CsBiO2 in C2/c by r²SCAN -> density 6.32 g/cm³, energy above competing phases -16 meV/atom, cohesive energy 3.62 eV/atom
ordered Ge0.125Si0.875 in P-43m, (311) slab by r²SCAN+rVV10 -> surface energy 1.6 J/m2
LaAg2Bi2 in P4/nmm, (101) slab by r²SCAN+rVV10 -> work function 3.6 eV
wurtzite InN in P63mc by r²SCAN -> net magnetic moment 0.0 μB/atom
Lu11Y12TaO26(O2)11 in P1, (001) slab by r²SCAN -> surface energy 1.1 J/m2
Na5Ru19P12 in P-62m by r²SCAN -> bulk modulus 190 GPa
Ni3Cu4Zn in P4/mmm by r²SCAN -> formation energy 0.0 eV/atom
CuGeAsTe in Pca21 by r²SCAN+rVV10 -> volume 24 Å³/atom
Lu3AlO6 in R-3, Zn in an interstitial position (Zn_{i}) by r²SCAN, against HSE06's band edges -> defect's donor level, below the conduction-band bottom 1.79 eV, defect's acceptor level, above the valence-band top 5.25 eV, defect's deepest level, from the nearer band edge 1.79 eV
ZnSnSbAs in Cc, P substitutional on Sn (P_{Sn}) by a hydrogen-like model (on r²SCAN+rVV10's band mass) (remark: a hydrogen-like estimate) -> defect's donor level by HSE06, below the conduction-band bottom 0.00 eV, defect's deepest level by HSE06, from the nearer band edge 0.00 eV
ZrTa2B6 in P6/mmm by r²SCAN -> volume 9 Å³/atom
ZnV2O6 in Pbcn, (111) slab by r²SCAN+rVV10 -> surface energy 0.9 J/m2